First-principles data

[r²SCAN on r²SCAN+rVV10 geometries] SiO2 in non-crystalline form, reaction Si-O + H2 → Si-H + H-O of one molecule with one Si-O bond, breaking one 1.65 Å bond, chosen for its low saddle-point energy, between an attacked Si with 4 O ligands and a leaving O linking 2 Si at an angle of 157° (remark: barely checked against measurements; a learned potential made the glass; probably about 0.2 eV too low, to judge by coupled cluster on molecules): transition-state energy (relative to the free gas and the empty glass) = 2.06 eV, activation barrier (from the molecule's lowest state beside the bond) = 1.88 eV